DFT results

With r²SCAN on r²SCAN+rVV10 geometries, we obtain for a Si atom (in C8H20N2Si; bonded to 2 N, and to 2 Ru of the surface) of reacted SiH2(NEt2)2 (split into C8H20N2Si (on Ru) and 2 × H (on Ru)) on uncovered (0001) face of ruthenium (coverage 0.63 per nm²) (remark: other products may be lower) a ground-state Bader charge of Si of 2.07 e, a net Bader charge of the core-ionized silicon atom, core-hole charge included of 1.36 e and an adsorbate Bader electron gain in the core-hole state (overstates charge transfer) of 1.44.
With r²SCAN+rVV10, we obtain for the etch reaction 1/2 Al2O3(s) + 3 CH3COOH(g) → Al(CH3COO)3(g) + 1.5 H2O(g) of bulk Al2O3 (space group R-3c) an overall reaction energy per removed atom of 0.47 eV.